Simulation summary

r2SCAN molecular dynamics run on clean m-HfO2(-111), recoil ejection of Hf from the surface, kick 25° from the outward normal at a random open azimuth to the Hf atom, which has 6 Hf-O bonds to the surface and lies 0.91 Å below the highest atom, 1.31 nm² cell at 0 K, one trajectory after a recoil of 28.91 eV, the departing fragment being the kicked atoms with any ligands that hung on them, less any that have broken away (remark: may be off, as the trajectory didn't conserve energy well) finished: force pulling the departing fragment back (at 94.41 fs) = 4.14 eV/Å, force pulling the departing fragment back (at 120 fs) = 0.69 eV/Å, force pulling the departing fragment back (at 152.74 fs) = -1.68 eV/Å, force pulling the departing fragment back (at 186.73 fs) = -3.80 eV/Å, force pulling the departing fragment back (at 218.57 fs) = 1.81 eV/Å, force pulling the departing fragment back (at 260.73 fs) = -2.96 eV/Å